Computed values

r2SCAN+rVV10 with HSE06 band edges gives the Li_i defect in LaPS4 (I41/acd) (in the growth that favours it most) (remark: further charges may be stable) a defect formation energy at mid-gap of 0.26 eV.

r²SCAN gives the (311) facet of ZrAuIn (F-43m) (terminated by half a layer of Au, with In beneath, from the bulk band edges) an electron affinity (EA) of 3.95 eV.

r²SCAN predicts that the (110) surface of Sr2NbO3N (Cmcm) (ending in half a plane of O over O) has a shift of the outer O atoms toward the vacuum, relative to the slab midplane of -0.39 Å.

r2SCAN with HSE06 band edges gives the Al_Mg defect in SrMg2S3 (P-3m1) (in the growth that favours it most) (remark: further charges may be stable) a defect formation energy at mid-gap of 0.25 eV.

r²SCAN predicts that the (111) surface of Ti3TaO8 (P2) (ending in O over O and O) has an average surface formation energy of 1.07 J m⁻² and an average tensile surface stress (τ11 + τ22)/2 of 1.7 N/m.

r2SCAN+rVV10 with HSE06 band edges predicts that F on Se's site in Ba5Se4S (Immm) (site 4j at 0.5 0 0.3, in the growth that favours it most) has a defect formation energy at mid-gap of -0.42 eV.

r2SCAN with HSE06 band edges predicts that the Li_Mg defect in BaMg3(CO3)4 (R32) (remark: further charges may be stable) has a trap level Et − Ev (−1/0) of 1.97 eV and a trap depth Ec − Et (−1/0) of 4.85 eV.

PBE0 gives the Li_Al–Li_Al center in wurtzite aluminum nitride (P63mc) (remark: Li_Al–Li_Al(-4) may not be converged; Li_Al–Li_Al can rearrange into a lower defect) an E_bind for (Li_Al-Li_Al)⁻⁴ from Li_Al⁻² + Li_Al⁻² (> 0 is attractive) of -2.31 eV.

r2SCAN+rVV10 predicts that the (10-10) facet of NiSc7Br12 (R-3) (Br-terminated, with Br, Br, Sc, Br, Sc, Br, ScBr and NiSc beneath, from the bulk band edges) has an electron affinity (EA) of 3.70 eV.

r²SCAN gives the (10-11) facet of AgMn3Cr8S16 (R3m) (terminated by half a layer of S, with S beneath) a workfunction of 5.21 eV.

r²SCAN predicts that the (001) facet of CaGa2O4 (calcium gallate) (P21/c) (terminated by 2 O, with O, O, CaGa, CaGa, Ga, Ga, O, O, 2 O, 2 O, O, O, Ga, Ga, CaGa and Ga beneath) has a surface energy γ of 1.50 J m⁻².

r2SCAN with HSE06 band edges predicts that the F_Se defect in Cu3NbSe2S2 (Cmm2) has a ZPL energy for hole capture by the 0 charge state of 1.52 eV, a structural relaxation energy after a defect of charge 0 captures a hole of 0.27 eV, an average phonon energy for hole capture in charge state 0 of 28 meV, a lower bound on the Huang–Rhys factor S for hole capture in charge state 0 of 9.6, a classical barrier height Eb for nonradiative h⁺ capture at q = 0 of 1.45 eV and an emission peak energy for radiative hole capture in charge state 0 of 1.25 eV.

r2SCAN+rVV10 gives C7H7NO6Zn (C2/c) a layer exfoliation energy of 30.0 meV/Å², an exfoliation energy per atom of 81 meV atom⁻¹, an E_exf (unrelaxed layer) of 42.6 meV/Å² and a monolayer IP of 6.60 eV.

r²SCAN gives the (101) facet of Nb2P5 (Pnma) (terminated by half a layer of P, with P, 2 P, Nb, half a layer of P and Nb beneath) a workfunction of 5.28 eV.

r²SCAN predicts that the (10-10) facet of Sc2Fe3Al (P63/mmc) (Sc2Fe-terminated, with 2 Fe beneath) has a shift of the outer Sc atoms toward the vacuum, relative to the slab midplane of -0.02 Å and a shift of the outer Fe atoms toward the vacuum, relative to the slab midplane of -0.18 Å.

r2SCAN+rVV10 with HSE06 band edges predicts that the H_i defect in CuAu-I ordered InGaAs2 (P-4m2) (in the growth that favours it most) (remark: further charges may be stable) has a defect formation energy at mid-gap of 1.74 eV.